HgZn2S2Se (R3m), (11-20) surface, 5.9 Å film | MACE-MPA-0 (machine-learned potential) | specific surface energy 0.2 J/m^2
(110)-oriented GaRh2Mn surface (No. 225), 8.4 Å thick film | HSE (remark: doubtful: it includes the strain energy of another functional's geometry) | specific surface energy 1.9 J/m^2
Pt3Ni2Au (P4/mmm), (110) surface, 7.7 Å film | EAM (force field) | specific surface energy 2.1 J/m^2
(100)-oriented HfGeS surface (No. 129), 3.6 Å thick film | PET-OMAD-S (machine-learned potential) | specific surface energy 0.9 J/m^2